First-principles data

At the EAM (force field) level, Ta3Ag2 (I4/mmm) (remark: doubtful: it relaxed to a cell whose proportions differ from the given one's by over 8%; without LO-TO splitting) shows a highest optical phonon frequency at Γ of 153 1/cm. According to LDA, MgScAu4Zn2 (R-3m) (50% unlike-species pairs, R-3m ordering) (remark: doubtful: it includes the strain energy of another functional's geometry) has an enthalpy of formation of -0.50 eV atom⁻¹.